According to HSE, FePdCu₂ (P4mm) (+2% uniaxial strain along [100]) (remark: doubtful: the run may have ended in a false, metastable or unconverged electronic or spin state; without LO-TO splitting) has a highest zone-center phonon of 235 cm-1. According to r²SCAN, CdAlInO₄ (Imma) has a mean electronic relative permittivity of 3.981 and a long-wavelength refractive index (mean over directions) of 1.995. According to GFN1-xTB (tight binding), B₃N₂P (I-4m2) has a shear modulus (Hill average) of 231.2 GPa, a Young's modulus (Hill average) of 542.7 GPa, an elastic constant C11 of 621.2 GPa, an elastic constant C12 of 54.82 GPa and an elastic constant C13 of 151.3 GPa. At the SCAN level, HfSnS₂Te₂ (P3m1) (remark: doubtful: it includes the strain energy of another functional's geometry) shows a formation energy of -0.73 eV/atom. At the r²SCAN level, AgGa₂PSe₂ (I-4m2) shows an electron effective mass of 0.10 m_e. According to r²SCAN, Mg₄GeSe₃S₂ (Cm) has a mean electronic relative permittivity of 9.400 and a long-wavelength refractive index (mean over directions) of 3.066. According to GGA-PBEsol, CsRbK2I4 (P2/m) (at 2 GPa) (remark: without LO-TO splitting) has a highest zone-center phonon of 142 cm-1. At the MACE-MPA-0 (machine-learned potential) level, Gd₃GaO (Pm-3m) (-2.4% uniaxial strain along [001]) (remark: not the ground state) shows a lowest optical phonon at the zone centre (negative if imaginary) of 77.17 cm⁻¹. According to GGA-PBEsol, MgZnSn2P3Sb (P1) has a formation energy of -0.17 eV/atom. According to BEEF-vdW, Mg₂GaGe (C2) has a density of states within about 0.4 eV of the Fermi level of 0.232 states/eV per atom. According to HSE, Sn₄PbGeSi₂ (Cm) (+1.5% biaxial strain in the (001) plane) has a computed band gap of 0.00 eV. At the MACE-MPA-0 (machine-learned potential) level, TiNb₂Mo₃ (Cmmm) shows a lowest optical phonon at the zone centre (negative if imaginary) of 130.8 cm⁻¹. According to AM05, Ni₃Ag (Pmm2) has a density of states within about 0.4 eV of the Fermi level of 1.536 states/eV per atom, a spin polarisation near the Fermi level of -56.77 % and a largest spin moment on one atom of 0.529 μB. At the MACE-MPA-0 (machine-learned potential) level, MgAs₂S₆ (C2/m) shows a bulk modulus of 16 GPa. At the r²SCAN level, Cs₄TeHI (I4mm) shows a hole mass (harmonic mean over directions) of 1.543 m_e. At the r²SCAN level, ordered MgS₀.₅Te₀.₅ (P3m1) (+0.75% biaxial strain in the (0001) plane) shows a lowest optical phonon at the zone centre (negative if imaginary) of 68.00 cm⁻¹.